Computed values

Within SCAN, BaPbHfSnO6 (space group P4/mmm) (2 + 2 superlattice) is found to have a mean electron effective mass of 0.43 m_e.
siderite (FeCO₃) (space group R3̄c) was studied in WC (remark: doubtful: it includes the strain energy of another functional's geometry), where its formation energy equals -1.20 eV/atom. Measurements on it find a formation enthalpy of -740.6 kJ/mol (298 K).